Compound & Theory & −ΔE$_{ads}$(CH$_{3}$CN) [kJ mol⁻¹] & Volumetric mass density [g cm⁻³] & Pore limiting diameter [Å] \\
\hline
framework Zr in MER-type SiO₂ (0 Ge) & PBE-D4 & 97.6 & 1.84 & 2.5 \\